Computed values

* Y2CoCrO6 (#148): r2SCAN (remark: doubtful) volume 10.9 Å³ per atom
* V2CoIrSi2 (#115), +2% strain applied along the [110] axis: PBEsol energy relative to the unstrained cell 3.408 meV/atom, uniaxial stress, positive in tension 3.859 GPa